DFT results

NaNpTiO6 [P-31c, No. 163]
functional: r2SCAN meta-GGA
nearest neighbours (Ti–O): 1.96 Å
nearest neighbours (Np–O): 2.01 Å
nearest neighbours (Na–O): 2.46 Å

Ta3S8Br6 [P-1]
functional: r2SCAN+rVV10
nearest neighbours (S–S): 2.08 Å
nearest neighbours (Ta–S): 2.43 Å
nearest neighbours (Ta–Br): 2.48 Å

MgZrZn17 [R3m]
functional: r2SCAN meta-GGA
nearest neighbours (Zn–Zn): 2.48 Å
nearest neighbours (Mg–Zn): 2.90 Å
nearest neighbours (Zr–Zn): 3.02 Å

Ca3Ir4Ga7 [C2/m, No. 12]
functional: r2SCAN meta-GGA
nearest neighbours (Ir–Ga): 2.48 Å
nearest neighbours (Ca–Ga): 2.98 Å
nearest neighbours (Ca–Ir): 3.01 Å

W2Mo9 [C2/m, No. 12]
functional: r2SCAN meta-GGA
nearest neighbours (Mo–Mo): 2.73 Å
nearest neighbours (W–Mo): 2.73 Å

Hf2Ni3CuGa2 [P3m1]
functional: r2SCAN meta-GGA
nearest neighbours (Ni–Ga): 2.41 Å
nearest neighbours (Cu–Ga): 2.49 Å
nearest neighbours (Hf–Ni): 2.61 Å

KAgNpTe3 [Cmcm, No. 63]
functional: r2SCAN+rVV10
nearest neighbours (Ag–Te): 2.76 Å
nearest neighbours (Np–Te): 3.08 Å
nearest neighbours (K–Te): 3.53 Å

BaPt2GaSi [P4/nmm, No. 129]
functional: r2SCAN meta-GGA
nearest neighbours (Pt–Si): 2.50 Å
nearest neighbours (Pt–Ga): 2.63 Å
nearest neighbours (Ba–Pt): 3.34 Å

IrZnBi [I4/mmm, No. 139]
functional: r2SCAN meta-GGA
nearest neighbours (Ir–Zn): 2.55 Å
nearest neighbours (Ir–Bi): 2.89 Å

C26H32CaN2O14P2 [P-1, No. 2]
functional: r2SCAN+rVV10
nearest neighbours (Ca–O): 2.29 Å

NiIr [P-6m2, No. 187]
functional: r2SCAN meta-GGA
nearest neighbours (Ni–Ir): 2.59 Å

Y5Al [P4/mmm]
functional: r2SCAN meta-GGA
nearest neighbours (Y–Al): 3.17 Å
nearest neighbours (Y–Y): 3.54 Å

CrFe3Al2 [Cmmm, No. 65]
functional: r2SCAN meta-GGA
nearest neighbours (Cr–Fe): 2.43 Å
nearest neighbours (Fe–Al): 2.48 Å

Zr3Ni2Si4 [C2/m]
functional: r2SCAN meta-GGA
nearest neighbours (Ni–Si): 2.22 Å
nearest neighbours (Zr–Si): 2.73 Å

BaFeBP2O9 [P-1, No. 2]
functional: r2SCAN+U
nearest neighbours (B–O): 1.37 Å
nearest neighbours (P–O): 1.52 Å
nearest neighbours (Fe–O): 1.81 Å
nearest neighbours (Ba–O): 2.77 Å

Ba5Sb5As2 [C2/m, No. 12]
functional: r2SCAN+rVV10
nearest neighbours (Sb–As): 2.71 Å
nearest neighbours (Sb–Sb): 3.07 Å
nearest neighbours (Ba–As): 3.41 Å
nearest neighbours (Ba–Sb): 3.46 Å

Cs3AlAs2 [P21/c, No. 14]
functional: r2SCAN+rVV10
nearest neighbours (Al–As): 2.33 Å
nearest neighbours (Cs–As): 3.55 Å
nearest neighbours (Cs–Al): 3.62 Å

Na5Al(PO4)2F2 [P-3, No. 147]
functional: r2SCAN meta-GGA
nearest neighbours (P–O): 1.52 Å
nearest neighbours (Al–F): 1.83 Å
nearest neighbours (Na–O): 2.28 Å
nearest neighbours (Na–F): 2.32 Å

FrAlS3 [P21/c, No. 14]
functional: r2SCAN+rVV10
nearest neighbours (S–S): 2.11 Å
nearest neighbours (Al–S): 2.23 Å
nearest neighbours (Fr–S): 3.62 Å

LiCuPdO4 [Imma, No. 74]
functional: r2SCAN meta-GGA
nearest neighbours (Li–O): 1.97 Å
nearest neighbours (Cu–O): 1.98 Å
nearest neighbours (Pd–O): 2.00 Å

Ba2Pd6P3 [P-62m, No. 189]
functional: r2SCAN meta-GGA
nearest neighbours (Pd–P): 2.40 Å
nearest neighbours (Ba–Pd): 3.13 Å

K2ReO3 [P63/mcm]
functional: r2SCAN meta-GGA
nearest neighbours (Re–O): 1.81 Å
nearest neighbours (K–O): 2.72 Å

Rb2AgEuF6 [P-1, No. 2]
functional: r2SCAN meta-GGA
nearest neighbours (Eu–F): 2.23 Å
nearest neighbours (Ag–F): 2.40 Å
nearest neighbours (Rb–F): 2.81 Å

YSiBO5 [P3121, No. 152]
functional: r2SCAN meta-GGA
nearest neighbours (B–O): 1.44 Å
nearest neighbours (Si–O): 1.60 Å
nearest neighbours (Y–O): 2.24 Å

EuTa6O16 [Amm2, No. 38]
functional: r2SCAN meta-GGA
nearest neighbours (Ta–O): 1.88 Å
nearest neighbours (Eu–O): 2.54 Å

C24H12 [P21/c]
functional: r2SCAN+rVV10
nearest neighbours (C–H): 1.08 Å
nearest neighbours (C–C): 1.37 Å

KRhBeH6 [P312, No. 149]
functional: r2SCAN meta-GGA
nearest neighbours (Rh–H): 1.65 Å
nearest neighbours (Be–H): 1.69 Å
nearest neighbours (K–H): 2.51 Å

CaPdPtAl2 [P4/nmm, No. 129]
functional: r2SCAN meta-GGA
nearest neighbours (Pt–Al): 2.46 Å
nearest neighbours (Pd–Al): 2.49 Å
nearest neighbours (Ca–Pt): 3.28 Å

Hf6IrAs2 [P-62m]
functional: r2SCAN meta-GGA
nearest neighbours (Hf–Ir): 2.63 Å
nearest neighbours (Hf–As): 2.83 Å

BaAg2Si2 [P4/nmm]
functional: r2SCAN meta-GGA
nearest neighbours (Ag–Si): 2.63 Å
nearest neighbours (Ba–Ag): 3.46 Å

SiAsTe3 [R-3, No. 148]
functional: r2SCAN+rVV10
nearest neighbours (Si–Si): 2.28 Å
nearest neighbours (Si–Te): 2.52 Å
nearest neighbours (As–Te): 2.90 Å

Rb4NaPu3O8 [C2/m, No. 12]
functional: r2SCAN+U
nearest neighbours (Pu–O): 2.21 Å
nearest neighbours (Na–O): 2.52 Å
nearest neighbours (Rb–O): 2.81 Å